| Crystal | Space group | Case | Method | Surface energy γ [J/m^2] |
|---|---|---|---|---|
| ε-iron monosilicide | - | (111) face | r2SCAN | 2.20 |
| orthorhombic LuSBr | No. 59 | (001) face | r2SCAN | 0.02 |
| tetragonal Li2MgSnSe4 (lithium magnesium tin selenide) | No. 121 | (211) face | r2SCAN+rVV10 | 0.66 |
| Cu4S3 | P21212 | (011) surface | r2SCAN | 0.48 |
| orthorhombic Ba2YInO5 (barium yttrium indium oxide) | No. 46 | (110) face | r2SCAN | 1.07 |
| orthorhombic Hf2TiO6 (hafnium titanium oxide) | No. 60 | (110) face | r2SCAN+U | 1.42 |
| orthorhombic niobium pentoxide (Nb2O5) | No. 59 | (110) face | r2SCAN | 0.74 |
| Li8MgNi | P4mm | (001) surface | r2SCAN | 0.42 |